adsorbed CHCCHC on Ru(101̄1) | rev-vdW-DF2 | nearest-neighbour C_ads–Ru_surf distance 2.04 Å | longest C-C bond length in the adsorbate 1.45 Å | d_max(C-H) within the adsorbate 1.10 Å